Crystal	Functional	q_Hirshfeld(Nb) in the first reactant [e]	r_Si–Si (reacting bond, reactant 2) [angstrom]	Order of the reacting silicon-silicon bond in the second reactant from Mayer analysis	Hirshfeld atomic charge of Si at the reaction center in reactant 2 [e]
the gas-phase addition Nb((CH3)3CN)(N(CH3)2)3 + Si2H6 → Nb(SiH3NC(CH3)3)(N(CH3)2)3(SiH3)	ωB97X-D3(BJ)	0.78	2.33	0.95	0.2